1. β-silicon nitride, C interstitial defect, charge -2, no free-carrier scattering, 1e20 defects/cm³, averaged over directions: PBEsol (partly with r2SCAN force constants) + T-matrix and Boltzmann transport (remark: the same calculation in r2SCAN missed its lab check on dopants that give free carriers; the defect's scattering is probably a little low; this method makes the pure crystal's conductivity far too high) lattice thermal conductivity at 300 K (free paths limited by boundaries to 20 nm) 16.3 W/(m K), lattice thermal conductivity at 300 K (free paths limited by boundaries to 100 nm) 30.3 W/(m K), lattice thermal conductivity at 300 K (free paths limited by boundaries to 1000 nm) 50.3 W/(m K)
2. O-covered Mo(110) (0.50 ML, threefold sites, 2×1), surface Mo atom (bonded to 2 O and 10 Mo, and to Cl of the adsorbate; 1.1 Å below the adsorbate-free surface's top heavy atom) beside intact adsorbed HfCp2Cl2, coverage 0.89 per nm²: r2SCAN ΔSCF on r2SCAN+rVV10 geometries (remark: its lab check passed, but had no case like this) core-level Mo 3d5/2 binding energy (from the Fermi level, calibrated to one measured line) 228.32 eV, core-level Mo 3d5/2 binding-energy shift (relative to the substrate's own line) 0.42 eV, initial-state part of the Mo 3d5/2 shift (relative to the substrate's own line) 0.51 eV, final-state (screening) part of the Mo 3d5/2 shift (relative to the substrate's own line) -0.09 eV
3. clean Co(0001) surface, Cl atom (bonded to 3 Co of the surface; one of 3 alike) of the adsorbed product of the step MoCl3* → MoCl2* + Cl* (earlier: MoCl5 dissociates at its bond to Cl, then the fragment gives Cl to the face), coverage 1.19 per nm²: r2SCAN ΔSCF on r2SCAN+rVV10 geometries (remark: not checked against measurements; the product may have lower forms) core-level Cl 2p3/2 binding-energy shift (relative to Cl bonded to H in gaseous HCl, after adding the adsorbate-free surface's work function) -3.79 eV, initial-state part of the Cl 2p3/2 shift (relative to Cl bonded to H in gaseous HCl, after adding the adsorbate-free surface's work function) 0.56 eV, final-state (screening) part of the Cl 2p3/2 shift (relative to Cl bonded to H in gaseous HCl, after adding the adsorbate-free surface's work function) -4.35 eV
4. oxygen adatom on CN-precovered iridium (111) (6.8 × 10¹⁴ CN per cm²), 1.03 nm² cell: rev-vdW-DF2 (remark: this method missed its lab check on clean surfaces; the layer rearranges into a higher form than its reference, and a lower one may exist; the search may have missed a lower arrangement of the layer) formation energy (against H2O(g) and H2(g)) 1.14 eV, change in adsorption energy from the clean surface (positive if weaker) 0.70 eV
5. amorphous indium gallium zinc oxide with an atomic ratio of In:Ga:Zn = 2:3:1, O atom (bonded to 2 In and 2 Zn; 3.85 Å from the defect) at an O vacancy holding one H (charge -1; as H on metal; the missing O was bonded to 2 In, 1 Ga and 1 Zn; nearest metals In at 1.7 Å, Zn at 2.2 Å, Ga at 2.3 Å, In at 3.1 Å and Ga at 3.4 Å): DFT (r2SCAN) (remark: not checked against measurements; a learned potential made the glass; it may ionize in a larger cell; metals trap two of the electrons, and in HSE06 such forms are almost never as stable as charge +1; without the cell's charged background, about 0.2 eV higher per unit of positive charge; with the core hole its sign may differ) initial-state O 1s binding-energy shift (relative to its element's mean in the defect-free film) -0.13 eV, initial-state O 1s binding-energy shift (relative to the same atom without the defect) 0.28 eV
6. Ga interstitial near the amorphous Al2O3/amorphous InGaZn4O7 interface, 4.6 Å into the amorphous Al2O3 from interface 2, bonded to 4 O at charge +3, bonded to 1 O at charge +1: hybrid DFT (HSE06) (remark: one site in one model; the defect moves or rebonds away from this site; its depth differs with its charge) net spin moment (charge state +3) 0.00 μB, length of the Ga atom's shortest bond, to O (charge state +3) 1.815 Å, intrinsic atomic orbital (IAO) charge of the Ga atom (charge state +3) 1.16 e
7. amorphous In-Ga-Zn oxide (In:Ga:Zn = 1:4:1), O atom (bonded to 1 In and 2 Ga; 2.81 Å from the defect) at an O vacancy (charge 0; the missing O was bonded to 3 Ga; nearest metals Ga at 1.5 Å, Ga at 1.6 Å, Ga at 2.6 Å, Ga at 3.5 Å and Zn at 3.5 Å): HSE06 on r2SCAN geometries (remark: such values missed their lab check; a learned potential made the glass) quadrupole coupling C_Q of ¹⁷O 5.43 MHz
8. hydroxylated α-Al2O3(0001) (15.3 bridging OH nm⁻²), reaction O-H* + SiBr4 → O-SiBr3* + HBr (first ligand exchange), 1.37 nm² cell: r2SCAN+rVV10 length of the new Si-O bond in the product 1.58 Å
9. Mg/Zr co-substituted wurtzite-type AlN with cation fractions x_Mg = 12.5% and x_Zr = 12.5% and the dopants segregated into completely filled [0001] columns, stress-free, Al36Mg6Zr6N48 cell: r2SCAN+rVV10 mean Bader charge of Mg 1.70 e
10. gallium phosphide, Mg incorporated on the Ga sublattice next to Zn incorporated on the Ga sublattice, charge -1, spin 1/2, about Cs symmetry, nucleus: Mg with 4 P at 2.45 to 2.52 Å, part of the defect, 2.52 Å from the atom with the most spin: r2SCAN on HSE06 geometries (remark: probably depends on the cell's size) quadrupole coupling eQVzz/h of ²⁵Mg 4.21 MHz, net spin on the atom (in its Voronoi cell) 0.034 electrons
11. orthorhombic (Pca2_1) ZrO2(001) ferroelectric capacitor with W(110) electrodes at zero bias, 8 cation planes thick, bcc W strained to fit the film, abrupt single-domain model, polarization counted from cubic fluorite, with 1/2 F added for each outermost cation at its top interface, at the top electrode: PBEsol on r2SCAN+rVV10 geometries (remark: the same calculation in r2SCAN+rVV10 missed its lab check; includes any change in the interface's bonding) change in the electron barrier on polarization switching (pointing away from the electrode minus toward it) -0.42 eV
12. N on O's site with added H near the interface of amorphous Al2O3 on amorphous In3GaZn2O8, 6.9 Å into the amorphous In3GaZn2O8 from interface 1: hybrid DFT (HSE06) (remark: one site in one model; includes a wider rearrangement of the stack; its depth differs with its charge; not checked against measurements) binding energy (positive if bound) relative to a free H atom (charge +4 before and after) 3.36 eV, binding energy (positive if bound) relative to a free H atom (charge +2 before and after) 3.37 eV
13. 6-fold site of α-AlF3(01-12), reaction Al* + 3 F* + 2 H2O(g) → Al vacancy + AlF(OH)2(g) + 2 HF(g) at a top Al atom (originally bonded to 6 F), 1.92 nm² cell: ωB97M-V//r2SCAN+rVV10 (remark: r2SCAN+rVV10 missed its lab check on which materials etch) overall reaction energy per atom removed 6.43 eV
14. amorphous ternary oxide containing gallium and zinc in a mole ratio of 5 to 1, O vacancy holding one H (charge 0; as H on metal; the missing O was bonded to 3 Ga; nearest metals Ga at 1.8 Å, Ga at 1.9 Å, Ga at 2.5 Å, Ga at 3.0 Å and Zn at 3.0 Å): hybrid DFT (HSE06) (remark: not checked against measurements; a learned potential made the glass) energy relative to the mean of the two neighbouring charge states (positive if this form is never stable) 0.99 eV
15. hydrogenated amorphous silicon carbide (a-SiC:H, 42 at.% H, Si40C44H60 cell), reaction Si-C + CH3OH → Si-OCH3 + H-C of one molecule with one Si-C bond, at one 1.91 Å bond picked for a low transition state, with the attacked Si bonded to 1 H and 3 C, and the leaving C to 1 H and 3 Si at angles of 101°, 103° and 131° to the bond: PBE0-D3(BJ) on r2SCAN+rVV10 geometries (remark: the glass is a bond-switching model) calculated gap of the cell at Γ (before the molecule comes) 4.47 eV, calculated gap of the cell at Γ (with the molecule beside it, before it reacts) 4.43 eV, calculated gap of the cell at Γ (at the transition state) 4.38 eV, calculated gap of the cell at Γ (in the product) 4.46 eV
16. hydroxylated monoclinic HfO2(-111) with terminal and bridging OH densities of 2.3 and 2.3 nm⁻² respectively, band of the O-H stretch of hydrogen-bonded OH bonded to two Hf (the higher in wavenumber of 2 such; one mode per cell) at the reacting site after the step O-H* + SiCl4 → O-SiCl3* + HCl, 1.3 nm² cell: DFT-PBEsol (remark: such values missed their lab check in r2SCAN+rVV10; the product may have lower forms) harmonic wavenumber 3137 cm-1
17. clean Cu(111) surface, C atom (in C6H6N; bonded to H and 2 C; one of 4 alike) of the adsorbed product of the step aniline → NHPh* + H* (aniline dissociates at a bond to H), coverage 1.14 per nm²: RPBE ΔSCF on r2SCAN+rVV10 geometries (remark: not checked against measurements; the product may have lower forms) core-level C 1s binding-energy shift (relative to C bonded to H and 2 C in gaseous aniline, C-C 1.39 to 1.40 Å, after adding the adsorbate-free surface's work function) -1.02 eV
18. amorphous InGaZnO4 with a surface OH density of 6.9 nm⁻², band of the rock of SiH2 bonded to N and O (one mode per cell) at the reacting site before the step O-SiH2(NEt2)* + H2O → O-SiH2(OH)* + HNEt2 (earlier: SiH2(NEt2)2 binds at O-H and loses NEt2 as HNEt2), 1.2 nm² cell: rev-vdW-DF2 (remark: not checked against measurements; one small patch, and a learned potential made the glass) infrared intensity (per cell, field normal to the surface) 11 km/mol
19. V_OH defect (one H inside an O vacancy) in a-In-Ga-Zn-O with In:Ga:Zn = 3:2:1, charge +1, with H bonded to Ga at 1.67 Å, In at 2.05 Å, and 2.52 Å from the nearest O: DFT (r2SCAN) (remark: a learned potential made the glass; this method's wavenumbers just missed their lab check) highest harmonic wavenumber of H 1451 cm-1, Bader charge of H -0.45 e
20. wurtzite ZnO (space group P63mc), Pt on Zn's site, charge -1, spin 1/2, about Cs symmetry, nucleus: Pt with 3 O at 2.04 to 2.29 Å and 2 Zn at 2.67 to 2.68 Å, part of the defect and with the most spin: PBEsol on HSE06 geometries net spin on the atom (in its Voronoi cell) 0.478 electrons
21. amorphous In-Ga-Zn oxide (In:Ga:Zn = 3:1:2), In atom (bonded to 5 O; to 6 O without the defect; 2.59 Å from the defect) at an O vacancy (charge +2; the missing O was bonded to 2 In, 1 Ga and 1 Zn; nearest metals In at 1.9 Å, Ga at 2.0 Å, In at 2.6 Å, In at 2.9 Å and Zn at 3.2 Å): DFT (r2SCAN) (remark: such values missed their lab check, which had only other elements; a learned potential made the glass; includes a lasting rearrangement of the glass) quadrupole coupling C_Q of ¹¹⁵In -270 MHz, field-gradient asymmetry η 0.28
22. near-surface outward diffusion of atomic F in the Si-terminated ZrSi2(021) slab, axes c < a < b, 1.6 F atoms/nm², from its most stable site 2.58 to 5.16 Å deep to that up to 2.58 Å deep: r2SCAN+rVV10 + harmonic transition-state theory on rescaled rev-vdW-DF2 geometries and vibrations (remark: not checked against measurements; the saddle leads to a state with a displaced host atom) log10 of the rate constant in s⁻¹ (200 °C) 8.6, log10 of the rate constant in s⁻¹ (300 °C) 9.3, log10 of the rate constant in s⁻¹ (400 °C) 9.9
23. hydrogen adatom on CH2CHCH2-precovered ruthenium (0001) (2.9 × 10¹⁴ CH2CHCH2 per cm²), 1.02 nm² cell: optB88-vdW//rev-vdW-DF2 (remark: the same calculation in rev-vdW-DF2 missed its lab check on clean surfaces) formation energy (against H2(g)) -0.50 eV, change in adsorption energy from the clean surface (positive if weaker) 0.05 eV
24. aluminum nitride, Be incorporated on the Al sublattice next to Li incorporated on the Al sublattice, in its lowest form at each charge: DD-r2SCAN (remark: the pair may not be bound; not checked against measurements) transition level above valence band (-1/-2) 2.13 eV, pressure coefficient of the transition level's height above the valence band (-1/-2) 2 meV/GPa, pressure coefficient of the transition level's depth below the conduction band (-1/-2) 42 meV/GPa